DFT results

crystal, symmetry, system, theory, remark, result, measured
AgCd, Pm-3m, -, DFT-PBEsol, -, density of states within about 0.2 eV of the Fermi energy 0.264 states/eV per atom; mean Fermi velocity ⟨vF⟩ 14.36 10⁵ m/s, -
delta-WN, P-6m2, -, DFT-PBE, -, density of states within about 0.2 eV of the Fermi energy 0.522 states/eV per atom; mean Fermi velocity ⟨vF⟩ 6.949 10⁵ m/s; G_VRH 167.7 GPa; modulus of elasticity (Hill average) 438.1 GPa; elastic constant C11 647.0 GPa; elastic constant C12 192.2 GPa, WN (phase not stated): Young's modulus = 390 GPa (single crystal)
tetrataenite (NiFe), -, -, DFT-r2SCAN, -, density of states within about 0.2 eV of the Fermi energy 0.572 states/eV per atom; mean Fermi velocity ⟨vF⟩ 5.207 10⁵ m/s; spin polarization ratio near the Fermi energy -50.79 %; maximum local spin moment 2.842 μB, "Fe0.5Ni0.5 (alloy, Fm-3m): ordered moment = 2.6 μB (for Fe, neutron diffraction and magnetometry)"
cubic YSn3, -, -, rSCAN, doubtful, density of states within about 0.2 eV of the Fermi energy 0.470 states/eV per atom, -
zinc-blende indium bismuthide, -, "+3% biaxial strain parallel to (110), zero out-of-plane strain", DFT-PBE, doubtful, density of states within about 0.2 eV of the Fermi energy 0.105 states/eV per atom, -
beta-brass (CuZn), No. 221, -, DFT-r2SCAN, -, density of states within about 0.2 eV of the Fermi energy 0.241 states/eV per atom; mean Fermi velocity ⟨vF⟩ 13.28 10⁵ m/s, -
Ti5Se4, I4/m, +1.5% biaxial strain in the (001) plane, DFT-r2SCAN, -, density of states within about 0.2 eV of the Fermi energy 0.750 states/eV per atom; strain energy Es 4.870 meV/atom; ⟨σ∥⟩ (tension positive) 2.658 GPa, -
rhenium ditelluride, -, freestanding sheet, DFT-PBEsol, -, density of states within about 0.2 eV of the Fermi energy 0.627 states/eV per atom, -
AgCuSnBi, P3m1, -, DFT-PBE, -, density of states within about 0.2 eV of the Fermi energy 0.405 states/eV per atom, -
zinc silicon phosphide, No. 156, -, DFT-r2SCAN, -, density of states within about 0.2 eV of the Fermi energy 0.157 states/eV per atom; mean Fermi velocity ⟨vF⟩ 3.281 10⁵ m/s, -
Nb2S5, No. 139, under an applied pressure of 4 GPa, DFT-PBEsol, -, density of states within about 0.2 eV of the Fermi energy 0.404 states/eV per atom, -
Ga4N3P, No. 156, -, PBEsol+SOC, -, density of states within about 0.2 eV of the Fermi energy 0.054 states/eV per atom, -
LuGaSn, No. 74, under an applied pressure of 4.5 GPa, WC, -, density of states within about 0.2 eV of the Fermi energy 0.444 states/eV per atom, -
BaCdPb2, Amm2, on the lattice of BaCdSn2, DFT-PBEsol, -, density of states within about 0.2 eV of the Fermi energy 0.429 states/eV per atom; mean Fermi velocity ⟨vF⟩ 6.059 10⁵ m/s, -
platinum dialuminide, No. 123, -, DFT (LDA), -, density of states within about 0.2 eV of the Fermi energy 0.417 states/eV per atom, -
W7Nb, No. 115, -, PBEsol+SOC, -, density of states within about 0.2 eV of the Fermi energy 0.392 states/eV per atom, -